Computed values

With r2SCAN+rVV10//rev-vdW-DF2, we obtain for COOH on (111)-oriented rhodium with a preadsorbed MeCp density of 1.9 × 10¹⁴ cm⁻² (A = 1.57 nm²) (remark: the same calculation in rev-vdW-DF2 missed its lab check on clean surfaces; the slab's lower magnetic state isn't used) a formation energy E_f with respect to gaseous H2O, CH4 and H2 of 1.11 eV.

Calculations on interstitial H near the interface of amorphous Al2O3 on SnO(001) (4.9 Å into the amorphous Al2O3 from interface 2, bonded to 1 O at charge +1, bonded to 2 Al at charge -1, Fermi level at the VBM of SnO, against H2 molecules) with r2SCAN+rVV10 (remark: one site in one model; its depth differs with its charge; not checked against measurements) yield a formation energy of the -1 charge state of 1.04 eV.

With rev-vdW-DF2, we obtain for ZrHCp2Cl adsorbed on Al-terminated D023-ZrAl3(110) (remark: this method missed its lab check; some starts fell apart, so it may be short-lived) a formation energy relative to Zr(s), CH4(g), HCl(g) and H2(g) of 6.36 eV.

Calculations on Al(C2H5)(EtCp) adsorbed on Al/Ru-terminated RuAl(110) with r2SCAN+rVV10//rev-vdW-DF2 (remark: the same calculation in rev-vdW-DF2 missed its lab check; an adsorbate's ring lies on the surface, and has nearly left its metal; some starts fell apart, so it may be short-lived; the slab's lower magnetic state isn't used) yield an energy of formation from Al(s), CH4(g) and H2(g) of 6.23 eV.

Calculations on interstitial H near the interface of SiO2 on Si0.75Ge0.25(110) strained to Si (9.4 Å into the Si0.75Ge0.25 from interface 2, bonded to 1 Ge + 1 Si at charge +1, bonded to 1 Si at charge -1, Fermi level at the VBM of Si0.75Ge0.25, against H2 molecules) with HSE06 hybrid DFT (remark: one site in one model; its depth differs with its charge; not checked against measurements) yield a formation energy of the -1 charge state of 2.13 eV.

With HSE06 hybrid DFT, we obtain for Mg on Hf's site near the interface of amorphous HfO2 on amorphous InGaZn4O7 (0.7 Å into the amorphous HfO2 from interface 1, at a site bonded to 5 O, Fermi level at the VBM of amorphous InGaZn4O7, against hcp Mg and hcp Hf) (remark: one site in one model; not converged with the cell's size; a hybrid's energy for a metal is a doubtful reference; not checked against measurements) a formation energy of the +2 charge state of 2.76 eV and a formation energy of the -2 charge state of 9.14 eV.

With rev-vdW-DF2, we obtain for Al(CH3)2/Al-terminated Al3Ti(110) with an Cl precoverage of 10.0 nm⁻² (A = 1.4 nm²) (remark: this method missed its lab check on clean surfaces; the surface itself rearranges; the layer rearranges into a lower form than its reference; an adsorbed state may be short-lived; may include a further rebuilding of the surface) an energy of formation from Al(s), CH4(g) and H2(g) of 0.32 eV.

Calculations on CH2CH2OH on the TMM-covered Ru(0001) surface (2.9 TMM nm⁻²) (1.02 nm² cell, tmm: trimethylenemethane) with r2SCAN+rVV10//rev-vdW-DF2 (remark: the same calculation in rev-vdW-DF2 missed its lab check on clean surfaces) yield a formation energy E_f with respect to gaseous CH4, H2O and H2 of 2.12 eV and a change in adsorption energy relative to the clean surface (positive = weaker binding) of 0.95 eV.